First-principles data

Task: estimate the r²SCAN+rVV10 result for orthorhombic Pbcn HfO₂ (clamped to the polar phase's (111) plane at +2% biaxial strain, in its own lowest orientation).
Answer: mean net Bader charge of Hf 2.74 e and mean net Bader charge of O -1.37 e

Q: What does r²SCAN+rVV10 give for monoclinic (P21/c) Hf0.5Zr0.5O2 (clamped to the polar phase's (001) plane at -3% biaxial strain, in its own lowest orientation, one quasi-random Hf16Zr16O64 cell)?
A: The mean net Bader charge of Hf is 2.71 e, the mean net Bader charge of Zr is 2.67 e and the mean net Bader charge of O is -1.35 e.